Computed values

With PBEsol, we obtain for PbB2ZrO6 (space group R-3) a compression modulus of 112 GPa.

Calculations on BiMgAg (space group C2/m) with r2SCAN yield a volume of 25 Å^3/atom.